Simulation summary

1. ZrMoIr6 (P4/mmm): WC density of states within about 0.2 eV of the Fermi level 0.429 states/eV per atom
2. L12 Pt$_{3}$Sn (Pm$\bar{3}$m, #221): vdW-DF-C09 density of states within about 0.2 eV of the Fermi level 0.312 states/eV per atom, mean Fermi velocity 3.036 10⁵ m/s
3. trigonal HfNb$_{2}$S$_{6}$ (P$\bar{3}$1m, #162): r2SCAN+rVV10 density of states within about 0.2 eV of the Fermi level 0.536 states/eV per atom
4. cubic MgPtAgIn (F$\bar{4}$3m, #216), constrained to the MgPtCuIn lattice: DFT-r2SCAN density of states within about 0.2 eV of the Fermi level 0.263 states/eV per atom, mean Fermi velocity 12.64 10⁵ m/s, Drude plasma energy (mean over directions) 8.234 eV, resistivity times mean free path, ρλ (mean over directions) 9.230 10⁻¹⁶ Ω m²
5. cubic AgSF$_{6}$ (Fm$\bar{3}$m, #225): DFT-HSE06 density of states within about 0.2 eV of the Fermi level 0.222 states/eV per atom, shear modulus (Hill average) 5.59 GPa, Young's modulus (Hill average) 15.47 GPa, elastic constant C11 47.12 GPa, elastic constant C12 9.71 GPa, elastic constant C44 1.70 GPa
6. monoclinic Cu$_{5}$Sn (C2, #5): DFT-HSE06 density of states within about 0.2 eV of the Fermi level 0.216 states/eV per atom
7. C49 HfSi2 (Cmcm), at 8 GPa: LDA (VWN) density of states within about 0.2 eV of the Fermi level 0.212 states/eV per atom
8. trigonal SnGe (P$\bar{3}$m1, #164), under biaxial strain of +0.8% in the (0001) plane: LDA (VWN) density of states within about 0.2 eV of the Fermi level 0.236 states/eV per atom, mean Fermi velocity 4.083 10⁵ m/s